Computed values

Crystal, Space group, Functional, Mean bond length between the Ta site and its 12 nearest neighbours [Å]
HfTa, #8, DFT (PBEsol), 3.035
TaTi₃Si₃Ge, #6, DFT (PBEsol), 2.790
TaNi₃GeSi₃, #6, DFT (PBEsol), 2.761
WTi₃Si₂Ta₂, #6, DFT (PBEsol), 2.925